First-principles data

MnInAlS<sub>4</sub> (space group I-4) by r²SCAN → E(VB) − E(VB−1) in the spin channel of the valence-band maximum 0.20 eV
CaFeSn(PO<sub>4</sub>)<sub>3</sub> (space group R3c) by r2SCAN+U → E(VB) − E(VB−1) in the spin channel of the valence-band maximum 0.02 eV
Fe<sub>9</sub>Ga<sub>7</sub>O<sub>24</sub> (space group P1) by r2SCAN+U → E(VB) − E(VB−1) in the spin channel of the valence-band maximum 0.03 eV
Rb<sub>3</sub>Sr<sub>2</sub>NpTe<sub>6</sub> (space group C2/m) by r2SCAN+rVV10 → E(VB) − E(VB−1) in the spin channel of the valence-band maximum 0.00 eV
CsBaHgF6 (space group Imma) by r²SCAN → E(VB) − E(VB−1) in the spin channel of the valence-band maximum 0.01 eV
Cu<sub>2</sub>PS<sub>5</sub> (space group P1) by r2SCAN+rVV10 → E(VB) − E(VB−1) in the spin channel of the valence-band maximum 0.13 eV
RbGdBeTe3 (space group Cmcm) by r2SCAN+rVV10 → E(VB) − E(VB−1) in the spin channel of the valence-band maximum 0.00 eV
Ra2AlAmO5 (space group P21) by r²SCAN → E(VB) − E(VB−1) in the spin channel of the valence-band maximum 0.00 eV, energy separation between the spin-up and spin-down valence-band maxima 2.72 eV
CaTiTa(PO4)3 (space group R3c) by r2SCAN+U → E(VB) − E(VB−1) in the spin channel of the valence-band maximum 0.00 eV
Rb<sub>2</sub>PbPuS<sub>4</sub> (space group P2/m) by r2SCAN+rVV10 → E(VB) − E(VB−1) in the spin channel of the valence-band maximum 0.32 eV
PaMo<sub>5</sub>O<sub>16</sub> (space group P2) by r2SCAN+U → E(VB) − E(VB−1) in the spin channel of the valence-band maximum 0.12 eV
YMnInSe<sub>3</sub> (space group P2<sub>1</sub>/m) by r2SCAN+rVV10 → E(VB) − E(VB−1) in the spin channel of the valence-band maximum 0.39 eV
Pb<sub>2</sub>CoPoO<sub>6</sub> (space group P-1) by r2SCAN+U → E(VB) − E(VB−1) in the spin channel of the valence-band maximum 0.07 eV
Ba3ErRu2O9 (space group P63/mmc) by r²SCAN → E(VB) − E(VB−1) in the spin channel of the valence-band maximum 0.08 eV
Mg<sub>3</sub>FeO<sub>4</sub> (space group C2/m) by r2SCAN+U → E(VB) − E(VB−1) in the spin channel of the valence-band maximum 0.71 eV
Li<sub>2</sub>MgPuS<sub>4</sub> (space group P2/m) by r²SCAN → E(VB) − E(VB−1) in the spin channel of the valence-band maximum 0.05 eV
Sr<sub>6</sub>CrN<sub>5</sub> (space group P6<sub>3</sub>/mcm) by r²SCAN → E(VB) − E(VB−1) in the spin channel of the valence-band maximum 0.00 eV
cobalt(II) niobate (space group P4<sub>2</sub>/mnm) by r2SCAN+U → E(VB) − E(VB−1) in the spin channel of the valence-band maximum 0.00 eV
Sr<sub>2</sub>BiFeO<sub>6</sub> (space group I4/m) by r2SCAN+U → E(VB) − E(VB−1) in the spin channel of the valence-band maximum 0.44 eV
SrCaMnTe3 (space group Cmcm) by r2SCAN+rVV10 → E(VB) − E(VB−1) in the spin channel of the valence-band maximum 0.00 eV
Na<sub>5</sub>Co<sub>2</sub>O<sub>5</sub> (space group C2/c) by r2SCAN+U → E(VB) − E(VB−1) in the spin channel of the valence-band maximum 0.00 eV
Rb<sub>2</sub>UOCl<sub>5</sub> (space group I4mm) by r2SCAN+U → E(VB) − E(VB−1) in the spin channel of the valence-band maximum 1.12 eV, energy separation between the spin-up and spin-down valence-band maxima 1.06 eV
Cs<sub>2</sub>OsBrCl<sub>5</sub> (space group I4mm) by r2SCAN+rVV10 → E(VB) − E(VB−1) in the spin channel of the valence-band maximum 0.46 eV
PbNpF<sub>6</sub> (space group Fm-3m) by r²SCAN → E(VB) − E(VB−1) in the spin channel of the valence-band maximum 0.00 eV, energy separation between the spin-up and spin-down valence-band maxima 1.71 eV
Mg3MnTe4 (space group Pmn21) by r2SCAN+rVV10 → E(VB) − E(VB−1) in the spin channel of the valence-band maximum 0.01 eV
KVCl<sub>2</sub>F (space group P4/mmm) by r2SCAN+U → E(VB) − E(VB−1) in the spin channel of the valence-band maximum 0.00 eV
Rb2Cu3F8 (space group C2/m) by r²SCAN → E(VB) − E(VB−1) in the spin channel of the valence-band maximum 0.00 eV
Na2CuRhF8 (space group P-1) by r²SCAN → E(VB) − E(VB−1) in the spin channel of the valence-band maximum 0.12 eV
RbFeNbS<sub>3</sub> (space group P2<sub>1</sub>/m) by r²SCAN → E(VB) − E(VB−1) in the spin channel of the valence-band maximum 0.27 eV
BaSrNi<sub>4</sub>V<sub>4</sub>O<sub>16</sub> (space group I-4c2) by r2SCAN+U → E(VB) − E(VB−1) in the spin channel of the valence-band maximum 0.00 eV
CuAl<sub>2</sub>Cr<sub>3</sub>S<sub>8</sub> (space group R3m) by r²SCAN → E(VB) − E(VB−1) in the spin channel of the valence-band maximum 0.00 eV
Sn<sub>2</sub>MoO<sub>6</sub> (space group P321) by r2SCAN+U → E(VB) − E(VB−1) in the spin channel of the valence-band maximum 0.00 eV